Simulation summary

amorphous Hf–Al–O–N (33.7 at.% Hf, 2.9 at.% Al, 46.2 at.% O and 17.1 at.% N) was studied in r2SCAN with HSE06's shift (remark: a learned potential made the glass), where its calculated optical band gap (Tauc) equals 3.86 eV and its n(633 nm) equals 2.279.

amorphous Sn13.4In11.9Zn9W3O62.7 was studied in r2SCAN with HSE06's shift (remark: a learned potential made the glass), where its calculated optical band gap (Tauc) equals 2.88 eV and its n(633 nm) equals 2.092.

amorphous Si–Ba–O–N (35.7 at.% Si, 2.7 at.% Ba, 37 at.% O and 24.7 at.% N) was studied in r2SCAN with HSE06's shift (remark: a learned potential made the glass), where its calculated optical band gap (Tauc) equals 5.13 eV and its n(633 nm) equals 1.704.

amorphous GaGeSbSe (atomic ratio Ga:Ge:Sb:Se = 7:10:53:30) was studied in r2SCAN with HSE06's shift (remark: a learned potential made the glass; this method failed a lab check: Tauc gap, between like materials), where its calculated optical band gap (Tauc) equals 0.364 eV.

amorphous SiTeS (atomic ratio Si:Te:S = 32:53:15) was studied in r2SCAN with HSE06's shift (remark: a learned potential made the glass; this method failed a lab check: Tauc gap, between like materials), where its calculated optical band gap (Tauc) equals 1.27 eV.

amorphous Si–Al–O–N (33.6 at.% Si, 7.4 at.% Al, 20.7 at.% O and 38.4 at.% N) was studied in r2SCAN with HSE06's shift (remark: a learned potential made the glass), where its calculated optical band gap (Tauc) equals 4.85 eV and its n(633 nm) equals 1.883.

Within r2SCAN with HSE06's shift, amorphous Si21.8Zr7.7Ca5.6O64.8 (remark: a learned potential made the glass) is found to have a calculated optical band gap (Tauc) of 6.05 eV and a n(633 nm) of 1.646.

amorphous Hf17.8Ta11.5Sc2.5O68.2 was studied in r2SCAN with HSE06's shift (remark: a learned potential made the glass), where its calculated optical band gap (Tauc) equals 4.92 eV and its n(633 nm) equals 2.112.

Within r2SCAN with HSE06's shift, amorphous Sb37Ge29Se34 (remark: a learned potential made the glass; this method failed a lab check: Tauc gap, between like materials) is found to have a calculated optical band gap (Tauc) of 0.470 eV.

Within r2SCAN with HSE06's shift, a-AlSiZnLiOx (Al:Si:Zn:Li = 36:29:25:10) (remark: a learned potential made the glass) is found to have a calculated optical band gap (Tauc) of 4.69 eV and a n(633 nm) of 1.655.

Within r2SCAN with HSE06's shift, amorphous Sb34Ge6Se60 (remark: a learned potential made the glass; this method failed a lab check: Tauc gap, between like materials) is found to have a calculated optical band gap (Tauc) of 1.44 eV.

amorphous GeTeSe (atomic ratio Ge:Te:Se = 17:33:50) was studied in r2SCAN with HSE06's shift (remark: a learned potential made the glass; this method failed a lab check: Tauc gap, between like materials), where its calculated optical band gap (Tauc) equals 1.11 eV.

amorphous Al29Y5.9Ti4.3O60.9 was studied in r2SCAN with HSE06's shift (remark: a learned potential made the glass), where its calculated optical band gap (Tauc) equals 4.64 eV and its n(633 nm) equals 1.809.

amorphous In24.4Si6.8W4.7O64.2 was studied in r2SCAN with HSE06's shift (remark: a learned potential made the glass), where its calculated optical band gap (Tauc) equals 3.55 eV and its n(633 nm) equals 1.961.

amorphous Hf–Al–O–N (30.2 at.% Hf, 7.1 at.% Al, 45.7 at.% O and 16.9 at.% N) was studied in r2SCAN with HSE06's shift (remark: a learned potential made the glass), where its calculated optical band gap (Tauc) equals 3.71 eV and its n(633 nm) equals 2.244.

Within r2SCAN with HSE06's shift, amorphous Si13.6Ge12.2B9.1O65.2 (remark: a learned potential made the glass) is found to have a calculated optical band gap (Tauc) of 5.70 eV and a n(633 nm) of 1.527.

Within r2SCAN with HSE06's shift, amorphous Si–B–O–N (24.3 at.% Si, 16.9 at.% B, 28.2 at.% O and 30.6 at.% N) (remark: a learned potential made the glass) is found to have a calculated optical band gap (Tauc) of 5.20 eV and a n(633 nm) of 1.729.

amorphous Si21.9Li12.1Al6.5O59.5 was studied in r2SCAN with HSE06's shift (remark: a learned potential made the glass), where its calculated optical band gap (Tauc) equals 6.83 eV and its n(633 nm) equals 1.521.

Within r2SCAN with HSE06's shift, amorphous GeAsSbTe (atomic ratio Ge:As:Sb:Te = 16:15:18:51) (remark: a learned potential made the glass; this method failed a lab check: Tauc gap, between like materials) is found to have a calculated optical band gap (Tauc) of 0.656 eV.

Within r2SCAN with HSE06's shift, amorphous InAsSe (atomic ratio In:As:Se = 7:23:70) (remark: a learned potential made the glass; this method failed a lab check: Tauc gap, between like materials) is found to have a calculated optical band gap (Tauc) of 1.48 eV.

Within r2SCAN with HSE06's shift, amorphous Hf21Si10Ti2.3O66.7 (remark: a learned potential made the glass) is found to have a calculated optical band gap (Tauc) of 4.98 eV and a n(633 nm) of 1.911.

Within r2SCAN with HSE06's shift, amorphous Nb10.2Al2.2Te19.5O68 (remark: a learned potential made the glass) is found to have a calculated optical band gap (Tauc) of 3.55 eV and a n(633 nm) of 2.172.

Within r2SCAN with HSE06's shift, amorphous Hf73Si27 oxide (remark: a learned potential made the glass) is found to have a calculated optical band gap (Tauc) of 5.71 eV and a n(633 nm) of 1.940.

amorphous Hf20Ti13.3O66.7 was studied in r2SCAN with HSE06's shift (remark: a learned potential made the glass), where its calculated optical band gap (Tauc) equals 4.30 eV and its n(633 nm) equals 2.201.

amorphous GeSiAsSe (atomic ratio Ge:Si:As:Se = 28:10:10:52) was studied in r2SCAN with HSE06's shift (remark: a learned potential made the glass; this method failed a lab check: Tauc gap, between like materials), where its calculated optical band gap (Tauc) equals 1.28 eV.

Within r2SCAN with HSE06's shift, amorphous Si–Zr–O–N (36.4 at.% Si, 4.5 at.% Zr, 13.6 at.% O and 45.5 at.% N) (remark: a learned potential made the glass) is found to have a calculated optical band gap (Tauc) of 3.67 eV and a n(633 nm) of 2.032.

amorphous AsS (atomic ratio As:S = 47:53) was studied in r2SCAN with HSE06's shift (remark: a learned potential made the glass; this method failed a lab check: Tauc gap, between like materials), where its calculated optical band gap (Tauc) equals 1.78 eV.

Within r2SCAN with HSE06's shift, amorphous Si–Al–O–N (39.7 at.% Si, 2.1 at.% Al, 9.9 at.% O and 48.4 at.% N) (remark: a learned potential made the glass) is found to have a calculated optical band gap (Tauc) of 4.84 eV and a n(633 nm) of 1.966.

amorphous Si–O–N (37 at.% Si, 40.9 at.% O and 22 at.% N) was studied in r2SCAN with HSE06's shift (remark: a learned potential made the glass), where its calculated optical band gap (Tauc) equals 5.01 eV and its n(633 nm) equals 1.669.

amorphous Nb5.5Zr5.5Te21.4O67.6 was studied in r2SCAN with HSE06's shift (remark: a learned potential made the glass), where its calculated optical band gap (Tauc) equals 3.63 eV and its n(633 nm) equals 2.139.

Within r2SCAN with HSE06's shift, amorphous Hf12.4La9.8Al9Y6.4O62.5 (remark: a learned potential made the glass) is found to have a calculated optical band gap (Tauc) of 5.63 eV and a n(633 nm) of 1.978.

amorphous Si–B–La–O–N (23.4 at.% Si, 10.9 at.% B, 6 at.% La, 34.6 at.% O and 25.1 at.% N) was studied in r2SCAN with HSE06's shift (remark: a learned potential made the glass), where its calculated optical band gap (Tauc) equals 4.77 eV and its n(633 nm) equals 1.819.